ωB97M(2)//ωB97M-V gives the gas-phase reaction CH3F → CHF + H2 (remark: the same calculation in ωB97M-V missed its lab check on main-group barriers) an activation enthalpy at 298 K (one step) of 407.1 kJ/mol.

DFT (r2SCAN) predicts that an O atom (bonded to 2 In, 1 Ga and 1 Zn; 3.65 Å from the defect) at interstitial H (charge -1; as a hydroxyl; nearest metals Zn at 2.4 Å, Ga at 2.5 Å, Ga at 2.5 Å, In at 2.7 Å and Zn at 3.2 Å) in glassy InGaZnO₄ (remark: not checked against measurements; a learned potential made the glass; metals trap two of the electrons, and in HSE06 such forms are almost never as stable as charge +1; includes a lasting rearrangement of the glass; without the cell's charged background, about 0.2 eV higher per unit of positive charge; with the core hole its sign may differ) has an O 1s binding energy shift in the initial-state approximation, relative to the O mean in the pristine film of -0.02 eV and an initial-state ΔBE(O 1s) vs. the same atom without the defect of 0.02 eV.

rev-vdW-DF2 predicts that adsorbed BHOC(CH₃)(CHC(CH₃)(O)) on Mo(111) (remark: this method missed its lab check) has a ΔE_f [BH₃(g)/H₂O(g)/CH₄(g)/H₂(g) reference] of 0.69 eV.

B3LYP-D4/C-PCM gives the second transition state in the aqueous cleavage of the Ge-Ge bond of GeH(OH)2-GeH3 (a cluster model of germanium) by F⁻ (3 further explicit waters, etchant at 1 mol/L, associative path; at this point: Ge-Ge breaks) a length of the Ge–Ge bond to the leaving group of 3.394 Å and a magnitude of the imaginary wavenumber of 71 cm⁻¹.

transition-state theory on rev-vdW-DF2//r2SCAN+rVV10 predicts that the reaction Ge2H6 → GeH2(GeH3)* + H* on bare (100)-oriented Si₀.₅Ge₀.₅ surface reconstructed into a p(2×2) pattern of tilted dimers (1.22 nm² supercell, gas pressure 10 Pa) (remark: this method missed its lab check on sticking probabilities; a lower path may exist; one random arrangement of the alloy; the product can fall back, so it assumes a further step that takes 1 s) has a log10(net TOF / s⁻¹) at 150 °C, without competing reactions of 3.4, a log10(net TOF / s⁻¹) at 250 °C, without competing reactions of 2.7, a log10(net TOF / s⁻¹) at 350 °C, without competing reactions of 1.2 and a log10(net TOF / s⁻¹) at 450 °C, without competing reactions of -0.6.

DFT-PBEsol gives F at the coincidence interface of Rh(111) with TiN(001) (one solute atom per 1.00 nm², matched at 16:11 surface cells, rotated by 4.3°, TiN strained by 2.4% and -0.8%) (remark: the same calculation in r2SCAN missed its lab check; an idealized interface, with no sites tried inside the TiN) a Rice-Wang strengthening energy per solute atom (positive = strengthening, negative = embrittling), solute remaining on the TiN surface of -2.92 eV.

LAK on r2SCAN geometries gives an O atom (neighbours Ga at 1.92 Å (which has 4 O), Ga at 1.99 Å (4 O), In at 2.10 Å (5 O), Zn at 2.32 Å (4 O); 3.8 Å from the defect) at an O vacancy (charge +2; the missing O was bonded to 2 Ga and 1 Zn; nearest metals Zn at 1.9 Å, Ga at 2.2 Å, Zn at 2.5 Å, Zn at 2.6 Å and Ga at 2.9 Å) in amorphous 1:1:2 indium-gallium-zinc oxide (remark: such values missed their lab check; a learned potential made the glass; includes a lasting rearrangement of the glass) a ¹⁷O QCC (C_Q) of 2.72 MHz and an EFG asymmetry parameter η of 0.34.

ωB97M-V//ωB97X-D3(BJ) predicts that the gas-phase EI fragmentation ICl₂ + e⁻ → [ICl]⁺ + Cl + 2e⁻ (remark: not checked against measurements) has a 0 K thermochemical threshold energy of 10.77 eV.

ωB97M-V/SMD//B3LYP-D4 gives the aqueous oxidation of the Si-H bond of SiH2F-H by H2O2 (3 further explicit waters, etchant at 1 mol/L, multistep oxidation) (remark: this method missed its lab check) a ΔG‡ at 25 °C (maximum rise in G from the reactants or any prior minimum) of 101.3 kJ/mol, a per-bond log10 TST rate (rate in s⁻¹) for 1 M etchant at T = 25 °C of -4.9 and a common logarithm of the per-bond second-order rate constant k_2 in L mol⁻¹ s⁻¹ (Eyring theory, 25 °C, infinite dilution) of -4.9.

r2SCAN+rVV10 gives the band of the N-C stretch of CH2 bonded to C and N (mixed with the rock of CH3 bonded to C; C-C stretch of CH3 bonded to C; one mode per cell) at the reacting site after the step O-H* + Hf(NEtMe)4 → O-Hf(NEtMe)3* + HNEtMe on OH-terminated amorphous SiO₂ (4.1 OH nm⁻²) (cell area 1.5 nm²) (remark: such values missed their lab check in r2SCAN+rVV10; one small patch, and a learned potential made the glass; the product may have lower forms) a harmonic normal-mode frequency of 885 cm⁻¹ and a harmonic frequency ω of the deuterated analog (D for H) of 740 cm⁻¹.

r2SCAN+rVV10 predicts that BCl₃ on clean Ru(0001) (coverage 0.99 per nm², reacted: split into BCl2 (on Ru) and Cl (on Ru), 1 B-Cl bond opened) (remark: this method missed its lab check; other products may be lower) has a reactive adsorption energy relative to the gas-phase molecule (negative = exothermic) of -2.94 eV.

scalar-relativistic r2SCAN predicts that a free pair of neutral iron and molybdenum atoms (lowest state found, a positive value means Mo is the positive end of the dipole) has a dipole at 2 Å internuclear separation of 1.08 D.